First-principles data

wolframite-type WMgO4 [P2/c, #13], substitutional scandium on the tungsten site, 1 of 4 replaced by r²SCAN → lattice parameter a 4.649 Å, b 5.751 Å, c-axis length 5.062 Å, average distance from the dopant site to its 6 nearest neighbors 2.096 Å, relative change in volume per atom 3.077 %
Al5InN5P [Cm, #8] by r²SCAN → lattice parameter a 12.10 Å, b 3.272 Å, c-axis length 7.893 Å
ZrSi3O8 [Cmmm, #65] by r²SCAN → lattice parameter a 6.005 Å, b 6.299 Å, c-axis length 5.723 Å
GaInCu2Te4 [I-42m, #121] by r²SCAN → lattice parameter a 6.145 Å, c-axis length 12.20 Å
PbK2O2 [P-1, #2] by HSE → lattice parameter a 7.349 Å, b 7.601 Å, c-axis length 10.04 Å
Al3InP2As2 [P3m1, #156], substitutional sulfur on the phosphorus site (next to 1 Al and 3 In), 1 of 18 replaced by r²SCAN → lattice parameter a 4.011 Å, c-axis length 13.20 Å, average distance from the dopant site to its 4 nearest neighbors 2.543 Å, relative change in volume per atom 0.056 %
SnKF3 [P2_1/m, #11], substitutional sodium on the potassium site, 1 of 6 replaced by r²SCAN → lattice parameter a 4.269 Å, b 5.827 Å, c-axis length 7.709 Å, average distance from the dopant site to its 6 nearest neighbors 2.442 Å, relative change in volume per atom -2.637 %
Sn4Pb11TlS8Se8 [P-1, #2] by r²SCAN → lattice parameter a 9.530 Å, b 9.546 Å, c-axis length 11.31 Å
Si4Sn3Ge [P-43m, #215], substitutional gallium on the silicon site, Ga doping level: 12.5% by r²SCAN → lattice parameter a 5.912 Å, average distance from the dopant site to its 4 nearest neighbors 2.566 Å, relative change in volume per atom 0.682 %
In2Sb2Se3Te3 [P1], Bi substituting for Te (site 3 of 3), 1 in 9 by r2SCAN+D3(BJ) → lattice parameter a 4.108 Å, b 7.187 Å, c-axis length 10.17 Å, average distance from the dopant site to its 3 nearest neighbors 2.972 Å, relative change in volume per atom 0.244 %
B2 IrAl [Pm-3m], W substituting for Ir, 1 in 16 by r²SCAN → lattice parameter a 3.000 Å, average distance from the dopant site to its 8 nearest neighbors 2.584 Å, relative change in volume per atom 0.623 %
Si2C3 [Cm, #8] by r²SCAN → lattice parameter a 10.12 Å, b 2.991 Å, c-axis length 7.338 Å
ZnBeGe2N4 [I-4, #82], substitutional tin on the germanium site (site 2 of 2), 1 of 10 replaced by r²SCAN → lattice parameter a 4.377 Å, c-axis length 8.696 Å, average distance from the dopant site to its 4 nearest neighbors 2.048 Å, relative change in volume per atom 1.737 %
Al4GaInSb6 [P1, #1] by r²SCAN → lattice parameter a 4.405 Å, b 7.644 Å, c-axis length 11.64 Å
zinc-blende CdS [F-43m, #216], substitutional iodine on the sulfur site, 1 of 16 replaced by r²SCAN → lattice parameter a 5.947 Å, average distance from the dopant site to its 4 nearest neighbors 3.004 Å, relative change in volume per atom 3.573 %
CuAgIr3Ru5 [P3m1, #156] by GGA-PBEsol → lattice parameter a 2.696 Å, c-axis length 21.89 Å
CdAs2 [I4122], Sb substituting for As, 1 in 16 by r²SCAN → lattice parameter a 8.093 Å, c-axis length 4.734 Å, average distance from the dopant site to its 4 nearest neighbors 2.744 Å, relative change in volume per atom 1.515 %
CuSiF6 [P-1], O substituting for F (site 1 of 3), 4.17% O by HSE → lattice parameter a 4.878 Å, b 5.054 Å, c-axis length 5.068 Å, average distance from the dopant site to its 2 nearest neighbors 1.823 Å, relative change in volume per atom 0.284 %
HgAgRbSe2 [I-4m2, #119] by HSE → lattice parameter a 6.240 Å, b 6.240 Å, c-axis length 14.56 Å, ρ_calc 6.464 g cm⁻³, average nearest-neighbor distance ⟨d_NN⟩ 2.951 Å, average distance d_avg from Hg to the 8 nearest atoms 2.943 Å
Ba2MgAu3Zn4 [P-4m2] by r²SCAN → lattice parameter a 4.473 Å, c-axis length 11.52 Å
AgCaGe2 [Pnma, #62] by r²SCAN → lattice parameter a 6.958 Å, b 4.385 Å, c-axis length 11.20 Å, ρ_calc 5.702 g cm⁻³, average nearest-neighbor distance ⟨d_NN⟩ 2.670 Å, closest atom–atom distance 2.465 Å
MoSi7C8 [P3m1, #156], substitutional indium on the silicon site (site 4 of 7), In doping level: 4.76% by r²SCAN → lattice parameter a 3.109 Å, c-axis length 20.77 Å, average distance from the dopant site to its 4 nearest neighbors 2.148 Å, relative change in volume per atom 2.102 %
CrTi2N3 [C2/m, #12], substitutional bismuth on the titanium site (site 2 of 3), Bi doping level: 12.5% by r²SCAN (remark: doubtful) → lattice parameter a 13.15 Å, b 3.067 Å, c-axis length 6.020 Å, average distance from the dopant site to its 6 nearest neighbors 2.300 Å, relative change in volume per atom 6.482 %
Hg5SSeTe3 [Cm, #8] by r²SCAN → lattice parameter a 7.816 Å, b 4.513 Å, c-axis length 18.59 Å